CsNa2H2F (Immm) was studied in PET-MAD-S 1.6 (machine-learned potential) (remark: doubtful: it relaxed to a cell whose proportions differ from the given one's by over 8%), where its lowest optical phonon frequency at Γ (imaginary shown as negative) equals 81.65 cm-1.
Within PET-OMAD-S (machine-learned potential), the Nb-Ru compound Nb5Ru3 (#123) is found to have a bulk modulus K of 214 GPa.
A neutral Au-on-Pt antisite (next to 4 Cu and 8 Pt) in Pt-Au-Cu compound Pt4AuCu (#123) (vs. pure elements, 24 atoms/cell) was studied in DFT (r2SCAN), where its E_f equals 0.16 eV.
Within OFR2, a neutral Ti vacancy (site 1 of 2) in Ti3Ir2NiInAl2 (#38) (27-atom host supercell) is found to have a near-Fermi-level density of states (DOS, window half-width ≈ 0.4 eV) of 0.542 states/eV per atom.
Within DFT-PBEsol, the (100) surface plane of molybdenum cobalt boride (Mo2CoB2) (#71) (film 7.9 angstroms in thickness) (remark: doubtful: the cells may differ in a second way, such as a distortion that only some of them made, so their differences needn't come from the stated change) is found to have a work function φ of 4.65 eV.
Within DFT (r2SCAN), Tl2PtBr4 (P4/mmm) is found to have a cell volume per atom of 34.7 A^3/atom.
Within HSEsol, the ordered Rb0.5K2.5As(11-20) surface (#156) (film 11.5 angstroms in thickness) is found to have an electron affinity (EA) of 2.11 eV.
The (001) surface of NiCu3 (Pmmn) (12.9 Å film) was studied in DFT-PBEsol, where its surface energy equals 1.83 J/m².
Within DFT-PBEsol, strontium calcium oxide (Sr2CaO3) (#164) is found to have a lowest optical phonon frequency at Γ (imaginary shown as negative) of 98.38 cm-1.
Within vdW-DF, CdZnSiO4 (#10) (remark: doubtful: it includes the strain energy of another functional's geometry) is found to have a ΔH_f of -1.81 eV per atom.
HfTi3Br10I2 (#8) was studied in DFT (r2SCAN) (remark: doubtful: it includes the strain energy of another functional's geometry), where its ΔH_f equals -1.55 eV per atom.
Within PET-OMAD-S (machine-learned potential), Pb substituting for Bi (5-fold site) in Ba2SrPd4Bi3 (C222) (1 in 9) is found to have an energy of substitution of 0.39 eV.